Simulation summary

| crystal | symmetry | method | result |
|---|---|---|---|
| Mg3FeO4 | P21/m, #11 | r2SCAN+U | distance to the next valence band of its spin 0.00 eV |
| MnIn2HfO6 | R3 | r2SCAN+U | distance to the next valence band of its spin 0.00 eV |
| U2TaS6 | P21/c, #14 | DFT (r2SCAN) | distance to the next valence band of its spin 0.00 eV |
| Fr2PdCl5 | P4/mmm, #123 | r2SCAN+rVV10 | distance to the next valence band of its spin 1.12 eV |
| RbAcVS4 | P21/m, #11 | r2SCAN+rVV10 | distance to the next valence band of its spin 0.03 eV |
| Fr4RhO5 | I4, #79 | DFT (r2SCAN) | distance to the next valence band of its spin 0.00 eV |
| Gd(BF4)3 | P63/m, #176 | DFT (r2SCAN) | distance to the next valence band of its spin 0.00 eV; distance to the valence top of the other spin 0.02 eV |
| RbMnScSe3 | Cmcm, #63 | r2SCAN+rVV10 | distance to the next valence band of its spin 0.00 eV |
| Gd3GaS6 | Cmc21, #36 | DFT (r2SCAN) | distance to the next valence band of its spin 0.01 eV |
| RbMnI2Br | I4cm, #108 | r2SCAN+U+rVV10 | distance to the next valence band of its spin 0.03 eV |
| Ca4BiS2 | Cmcm, #63 | r2SCAN+rVV10 | distance to the next valence band of its spin 0.06 eV |
| PbZnCo2F8 | P2/m, #10 | r2SCAN+U | distance to the next valence band of its spin 0.06 eV |
| SrRu(BO3)2 | R-3, #148 | DFT (r2SCAN) | distance to the next valence band of its spin 0.56 eV |
| CrCmOS2 | C2/m, #12 | DFT (r2SCAN) | distance to the next valence band of its spin 0.65 eV |
| AuCrSe4 | P2/m, #10 | DFT (r2SCAN) | distance to the next valence band of its spin 0.55 eV |
| SrFe2Cl8 | C2/c | r2SCAN+U+rVV10 | distance to the next valence band of its spin 0.00 eV |
| Rb2NiCrSe4 | Fddd, #70 | r2SCAN+rVV10 | distance to the next valence band of its spin 0.00 eV |
| Rb3U2NpSe6 | C2/m, #12 | r2SCAN+rVV10 | distance to the next valence band of its spin 0.02 eV |
| Li2PuSbS4 | P2/m | DFT (r2SCAN) | distance to the next valence band of its spin 0.06 eV |
| MgTi2O4 | P21 | r2SCAN+U | distance to the next valence band of its spin 0.00 eV |
| C10H11Cl5N2Re | P21/m, #11 | r2SCAN+rVV10 | distance to the next valence band of its spin 0.00 eV |
| Lu3Ni5O12 | Ia-3d | r2SCAN+U | distance to the next valence band of its spin 0.00 eV |
| kamchatkite KCu3O(SO4)2Cl | Pnma, #62 | DFT (r2SCAN) | distance to the next valence band of its spin 0.00 eV |
| LiSrLa3FeO8 | Amm2, #38 | r2SCAN+U | distance to the next valence band of its spin 0.12 eV |